Computed values

When tetragonal HfTiNi2Cu2In2 (P-4m2) is calculated with r2SCAN+SOC, the density of states within about 0.4 eV of the Fermi energy is 0.456 states/eV per atom. We ran r2SCAN on substitutional Cu on the Pt site (next to 8 Co, 2 Nb and 2 Ti) in monoclinic Ti2NbCo6Pt3 (Pm) (1 out of 6) and found that its density of states within about 0.4 eV of the Fermi energy is 0.459 states/eV per atom, its spin polarization around the Fermi energy is -73.55 %, its total magnetic moment per cell is 8.217 Bohr magnetons and its maximum spin magnetic moment on a single atom is 1.392 Bohr magnetons. When monoclinic TiGeN2O (Cc) is calculated with r2SCAN, the volume is 15.4 Å³/atom. We ran HSE06 on tetragonal HfZrNb2Sn2 (I4mm) and found that its calculated energy band gap is 0.00 eV. We ran optB86b-vdW on ZrTiS2Se2 (Cm) (remark: doubtful: the gap is so narrow that the bands may be crossed or inverted) and found that its calculated energy band gap is 0.04 eV. When substitutional vanadium on the Zr site in monoclinic HfZrO (P21/c) (1 out of 8) is calculated with PBEsol, the density of states within about 0.4 eV of the Fermi energy is 0.429 states/eV per atom. When rhombohedral Li4OsH6 (R-3c) is calculated with r2SCAN+rVV10, the calculated largest eigenvalue gap in the neighborhood of the Fermi level is 3.151 eV and the calculated HOMO-LUMO gap is 3.151 eV. When hexagonal LaPd3In2 (P63/mmc) is calculated with PBEsol, the density of states within about 0.4 eV of the Fermi energy is 0.527 states/eV per atom, the polycrystalline shear modulus in the Voigt-Reuss-Hill approximation is 32.00 GPa, the Young's modulus (Voigt–Reuss–Hill average) is 87.34 GPa, the single-crystal elastic constant C11 is 166.6 GPa, the single-crystal elastic constant C12 is 103.6 GPa and the single-crystal elastic constant C13 is 78.68 GPa.